{"compound": "bare Ru(10-10) surface", "system": "reaction MoCl5 → MoCl4* + Cl* at a full inhibitor layer of (dimethylamino)trimethylsilane (bound by SiMe3(NMe2) → SiC5H14N* + ½ H2; 2.2 per nm²), lateral cell area: 0.92 nm²", "method": "r²SCAN+rVV10", "remark": "not checked against measurements; r2SCAN+rVV10's magnetism here may be an artefact", "apparent activation energy relative to the separated reactants [eV]": -5.17, "Ea from the adsorbed state [eV]": 0.37, "TS energy on the inhibited surface relative to that on the uninhibited surface, each at its best site [eV]": 1.96, "ΔE_rxn (separated reactants → adsorbed products) [eV]": -5.20}
{"compound": "hydroxylated monoclinic HfO2(-111) slab with a terminal OH density of 2.3 nm⁻² and a bridging OH density of 2.3 nm⁻²", "system": "reaction MoO2Cl2 → MoO2Cl* + Cl* at a full inhibitor layer of (dimethylamino)trimethylsilane (bound by SiMe3(NMe2) + H* → SiC3H9* + C2H7N; 3.1 per nm²), lateral cell area: 1.31 nm²", "method": "r²SCAN+rVV10", "remark": "not checked against measurements; the top may be a constrained point on the way into the layer; the top of the way in, as none of the reaction's own was located", "apparent activation energy relative to the separated reactants [eV]": 0.23}
{"compound": "TiN (100), bare", "system": "tricarbonyl(trimethylenemethane)ruthenium adsorbed on a full inhibitor layer of CF3C2H4SH (bound by CF3C2H4SH → C3H4SF3* + ½ H2; 5.6 per nm²), less one molecule per cell,, lateral cell area 1.78 nm², under 10 Pa of gas", "method": "transition-state theory on r²SCAN+rVV10", "remark": "not checked against measurements; its electronic state is in doubt; with estimated vibrations", "lg θeq for molecular adsorption at 250 °C, with no reactions considered": -8.3}
{"compound": "alpha-cristobalite SiO2(101) with 4.9 surface NH2 sites/nm²", "system": "methoxo(methyl)bis(methylcyclopentadienyl)hafnium adsorbed, lateral cell area: 1.63 nm²", "method": "transition-state theory on optB88-vdW//r²SCAN+rVV10", "remark": "not checked against measurements; the slab has a lower form; the surface is metastable, as it has a lower form", "Arrhenius desorption activation energy of the intact molecule at 250 °C [eV]": 1.04, "common logarithm of k_des in s⁻¹ for the molecularly adsorbed species leaving intact at 150 °C": 6.2, "common logarithm of k_des in s⁻¹ for the molecularly adsorbed species leaving intact at 250 °C": 8.6, "common logarithm of k_des in s⁻¹ for the molecularly adsorbed species leaving intact at 350 °C": 10.2, "common logarithm of k_des in s⁻¹ for the molecularly adsorbed species leaving intact at 450 °C": 11.3}
{"compound": "bare W(110)", "system": "reaction [C3H5O]* + MoCl5 → Cl* + [C3H5O]MoCl4 at a full inhibitor layer of acetone (bound by acetone → C3H5O* + ½ H2; 4.7 per nm²), 1.48 nm² cell, gas at 10 Pa", "method": "transition-state theory on optB88-vdW//r²SCAN+rVV10", "remark": "not checked against measurements; each molecule is taken to wait as the bound ion; from a constrained structure, not a true saddle; the adsorbed precursor is ionized, so this holds only at about one per cell; the top may be a constrained point on the way into the layer; with estimated vibrations", "activation energy for reaction out of the adsorbed state from the Arrhenius equation at 400 °C [eV]": 1.47, "log10 of the rate constant from the adsorbed state in s⁻¹ at 400 °C": 1.2}
{"compound": "bare Cu(111) surface", "system": "reaction [C6H6N]* + HfCp(OMe)3 → OMe* + [C6H6N]Hf(C5H5)(OMe)2 (HfCp(OMe)3 = (cyclopentadienyl)trimethoxohafnium) at a full inhibitor layer of aniline (bound by aniline → C6H6N* + ½ H2; 5.4 per nm²), lateral cell area 1.48 nm², under 10 Pa of gas", "method": "transition-state theory on rev-vdW-DF2//r²SCAN+rVV10", "remark": "not checked against measurements; a surface atom is drawn up, over an unknown barrier; no saddle was found; the products lie above the transition state; with estimated vibrations", "lg of the reactive collision probability at the surface at 250 °C": -17.3}